First-principles data

We ran RPBE on a single Fe adatom at a close-packed step of W(110) and found that its energy at the lower step edge relative to the terrace is -0.324 eV. When a single manganese adatom at an A-type step, with its square microfacet, on Rh(111) is calculated with r2SCAN+rVV10 (remark: the slab's magnetism may be an artefact), the energy at the lower step edge relative to the terrace is -0.951 eV. When a single Sn adatom at a close-packed step of Au(100) is calculated with GGA-PBEsol, the energy at the lower step edge relative to the terrace is -0.044 eV. We ran r2SCAN+rVV10 on a single manganese adatom at an A-type step, with its square microfacet, on Re(0001) (remark: functionals disagree on its spin) and found that its energy at the lower step edge relative to the terrace is -0.858 eV. When a lone Mg adatom at a step of Ag(100) whose edge runs along a close-packed row is calculated with GGA-PBEsol, the energy at the lower step edge relative to the terrace is -0.376 eV. We ran r2SCAN+rVV10 on a lone Ti adatom at a step of Pt(100) whose edge runs along a close-packed row (remark: the adatom is metastable, as it's lower once it enters or rearranges the surface; the program warned about an electronic state) and found that its energy at the lower step edge relative to the terrace is -0.346 eV. When a single Fe adatom at a close-packed step of Ir(100) is calculated with RPBE, the energy at the lower step edge relative to the terrace is -0.180 eV. We ran GGA-PBEsol on a single Ni adatom at a B step (with a triangular microfacet) of Mg(0001) (remark: the adatom is metastable, as it's lower once it enters or rearranges the surface) and found that its energy at the lower step edge relative to the terrace is -0.958 eV. We ran r2SCAN+rVV10 on a single Cr adatom at an A step (with a square microfacet) of Co(0001) (remark: functionals disagree on its spin) and found that its energy at the lower step edge relative to the terrace is -0.619 eV. We ran RPBE on a single Hf adatom at a close-packed step of Ta(110) and found that its energy at the lower step edge relative to the terrace is -1.081 eV. When a single Hf adatom at an A step (with a square microfacet) of Hf(0001) is calculated with GGA-PBEsol, the energy at the lower step edge relative to the terrace is -1.144 eV. When a single Sn adatom at a triangular-microfacet step edge (B step) on the (111) face of Cu is calculated with GGA-PBEsol, the energy at the lower step edge relative to the terrace is -0.733 eV. When a single Zn adatom at a triangular-microfacet step edge (B step) on the (111) face of Pd is calculated with r2SCAN+rVV10 (remark: the slab's magnetism may be an artefact), the energy at the lower step edge relative to the terrace is -0.769 eV. We ran RPBE on a single Au adatom at a close-packed step of Al(100) and found that its energy at the lower step edge relative to the terrace is -0.116 eV.